{"compound": "lutetium scandium oxide", "space_group": "R3m", "system": "lattice fixed to that of GaScO3", "method": "LAK", "calculated minimum direct band gap [eV]": 3.993}
{"compound": "Zr2PtNi", "space_group": "Amm2", "method": "DFT (LDA)", "density of states within about 0.2 eV of the Fermi energy [states/eV per atom]": 0.612, "⟨vF⟩ [10⁵ m/s]": 3.494}